Computed values

At the ωB97M-V/SMD//B3LYP-D4 level, the aqueous cleavage of the Si-Ge bond of Si(OH)-Ge at a corner of a ten-atom cage cut from silicon and capped with H, as on a (111) face, with Si elsewhere (a cluster model of SiGe) by F⁻ (3 extra explicit H2O, [etchant] = 1 M, associative pathway) (remark: this method missed its lab check; ωB97M-V's barriers for Ge and SiGe are far above those from measured etch rates) shows a gas-phase electronic part of the Gibbs energy barrier at 25 °C of -104.3 kJ/mol, a continuum solvation part of the Gibbs energy barrier at 25 °C of 107.0 kJ/mol, a zero-point part of the Gibbs energy barrier at 25 °C of -5.0 kJ/mol, a thermal enthalpy part of the Gibbs energy barrier at 25 °C of -1.6 kJ/mol and an entropic (-TΔS) part of the Gibbs energy barrier at 25 °C of 59.6 kJ/mol. According to ωB97M-V/SMD//B3LYP-D4, Si–C bond cleavage in the SiC or SiCO cluster model SiF3-CH2CH2SiH3 by OH⁻ in aqueous solution (3 extra explicit H2O, [etchant] = 1 M, associative pathway) (remark: this method missed its lab check) has a gas-phase electronic part of the Gibbs energy barrier at 25 °C of 148.4 kJ/mol, a continuum solvation part of the Gibbs energy barrier at 25 °C of -4.5 kJ/mol, a zero-point part of the Gibbs energy barrier at 25 °C of -9.3 kJ/mol, a thermal enthalpy part of the Gibbs energy barrier at 25 °C of -5.0 kJ/mol and an entropic (-TΔS) part of the Gibbs energy barrier at 25 °C of 12.6 kJ/mol. At the ωB97M-V/SMD//B3LYP-D4 level, F⁻-induced Si–O bond scission in the SiO2 model cluster Si(OSiH3)(OH)2-OSiH3 in water (6 extra explicit H2O, [etchant] = 1 M, associative pathway) (remark: this method missed its lab check) shows a gas-phase electronic part of the Gibbs energy barrier at 25 °C of -88.6 kJ/mol, a continuum solvation part of the Gibbs energy barrier at 25 °C of 72.8 kJ/mol, a zero-point part of the Gibbs energy barrier at 25 °C of 11.9 kJ/mol, a thermal enthalpy part of the Gibbs energy barrier at 25 °C of -4.9 kJ/mol and an entropic (-TΔS) part of the Gibbs energy barrier at 25 °C of 67.6 kJ/mol. At the ωB97M-V/SMD//B3LYP-D4 level, the aqueous cleavage of the Si-O bond of Si(OH)2-O in the ring Si(OH)2O(SiH2O)3 (a cluster model of SiO2) by H2PO4⁻ (3 further explicit waters, etchant at 1 mol/L, associative path) (remark: this method missed its lab check) shows a gas-phase electronic part of the Gibbs energy barrier at 25 °C of -49.6 kJ/mol, a continuum solvation part of the Gibbs energy barrier at 25 °C of 51.8 kJ/mol, a zero-point part of the Gibbs energy barrier at 25 °C of 2.7 kJ/mol, a thermal enthalpy part of the Gibbs energy barrier at 25 °C of -3.5 kJ/mol and an entropic (-TΔS) part of the Gibbs energy barrier at 25 °C of 67.0 kJ/mol. According to ωB97M-V/SMD//B3LYP-D4, neutral Si–O bond hydrolysis in Si(OH)F2–OSiH3 (SiO2 cluster model) in water (2 additional explicit water molecules, pure water, associative mechanism) (remark: this method missed its lab check) has a gas-phase electronic part of the Gibbs energy barrier at 25 °C of -16.2 kJ/mol, a continuum solvation part of the Gibbs energy barrier at 25 °C of 12.0 kJ/mol, a zero-point part of the Gibbs energy barrier at 25 °C of 11.3 kJ/mol, a thermal enthalpy part of the Gibbs energy barrier at 25 °C of -2.8 kJ/mol and an entropic (-TΔS) part of the Gibbs energy barrier at 25 °C of 48.5 kJ/mol. According to ωB97M-V/SMD//B3LYP-D4, the H3PO4-mediated Hf–N bond cleavage in water of Hf(NH2)3–NHHf(NH2)3, a cluster representing a nitrogen-rich hafnium nitride (3 additional explicit waters, etchant concentration 1 mol/L, via initial coordination of the entering group to the metal) (remark: this method missed its lab check; the metal has fewer neighbors than in many solids, so may react far more easily than its film; the metal may hold too few waters; ωB97M-V's barriers on metals are below measured ones; forms with a further bridge, which can be much lower, were left out) has a gas-phase electronic part of the Gibbs energy barrier at 25 °C of 63.0 kJ/mol, a continuum solvation part of the Gibbs energy barrier at 25 °C of 17.7 kJ/mol, a zero-point part of the Gibbs energy barrier at 25 °C of -8.7 kJ/mol, a thermal enthalpy part of the Gibbs energy barrier at 25 °C of -3.0 kJ/mol and an entropic (-TΔS) part of the Gibbs energy barrier at 25 °C of 7.6 kJ/mol.